Formula & System & Method & Electron band mass [m0] \\
\hline
HfSe2 & sheet & DFT (PBEsol) & 0.30 \\